First-principles data

With r²SCAN+rVV10, we obtain for LiMnAs [P4/nmm] a magnetic moment per atom of 0.0 Bohr magnetons per atom.

Calculations on Fe2Co2B [Pmmn] with r²SCAN (remark: the magnetic order is undecided) yield a magnetic moment per atom of 1.5 Bohr magnetons per atom.

With r²SCAN, we obtain for TiIr3O8 [Immm] a magnetic moment per atom of 0.0 Bohr magnetons per atom.

With r²SCAN+U+rVV10, we obtain for TiF4 [I4/mmm] a magnetic moment per atom of 0.0 Bohr magnetons per atom.

Calculations on Bi2SiSe5 [Cmc21] with r²SCAN+rVV10 yield a magnetic moment per atom of 0.0 Bohr magnetons per atom.

Calculations on ordered In0.6Al0.4N [P21] with r²SCAN yield a magnetic moment per atom of 0.0 Bohr magnetons per atom.

With r²SCAN+rVV10, we obtain for Sr2AgCdSnBi [P3m1] a magnetic moment per atom of 0.0 Bohr magnetons per atom.

With r²SCAN, we obtain for CoPd5SiB [Pmc21] (remark: the magnetic order is undecided) a magnetic moment per atom of 0.0 Bohr magnetons per atom.

Calculations on CsBAsO4F [P213] with HSEsol yield a magnetic moment per atom of 0.0 Bohr magnetons per atom.

Calculations on CrTaO4 [I41md] with r²SCAN+U yield a magnetic moment per atom of 0.0 Bohr magnetons per atom.

Calculations on Ca3Y2Sb4 [Pc] with r²SCAN yield a magnetic moment per atom of 0.0 Bohr magnetons per atom.

With r²SCAN+U, we obtain for MnTiIrO6 [P312] a magnetic moment per atom of 0.2 Bohr magnetons per atom.

With r²SCAN+D4, we obtain for Bi4As2Se3 [P-3m1] a magnetic moment per atom of 0.0 Bohr magnetons per atom.

Calculations on NiPt2Cd [P4/mmm] with r²SCAN (remark: the magnetic order is undecided) yield a magnetic moment per atom of 0.3 Bohr magnetons per atom.

Calculations on La3HfPt4PbBi3 [P-43m] with r²SCAN yield a magnetic moment per atom of 0.0 Bohr magnetons per atom.

Calculations on Ta4Mn5CoAl2 [P-4m2] with r²SCAN (remark: the magnetic order is undecided) yield a magnetic moment per atom of 0.3 Bohr magnetons per atom.

With r²SCAN, we obtain for Mn2Pt3S6 [R-3m] a magnetic moment per atom of 0.7 Bohr magnetons per atom.

With r²SCAN, we obtain for Fe3Co3Rh2 [Amm2] a magnetic moment per atom of 2.1 Bohr magnetons per atom.

Calculations on InNbF8 [C2/c] with r²SCAN+rVV10 yield a magnetic moment per atom of 0.0 Bohr magnetons per atom.

With r²SCAN, we obtain for BiPO4 [I41/a] a magnetic moment per atom of 0.0 Bohr magnetons per atom.

Calculations on La2WO5(O2) [P212121] with r²SCAN+rVV10 yield a magnetic moment per atom of 0.0 Bohr magnetons per atom.

With r²SCAN, we obtain for Sc7Si3 [P4/mmm] (remark: the magnetic order is undecided) a magnetic moment per atom of 0.0 Bohr magnetons per atom.

Calculations on TiIrF5 [P-1] with r²SCAN+U+rVV10 yield a magnetic moment per atom of 0.0 Bohr magnetons per atom.

With r²SCAN+rVV10, we obtain for GeTeS4 [P1] a magnetic moment per atom of 0.0 Bohr magnetons per atom.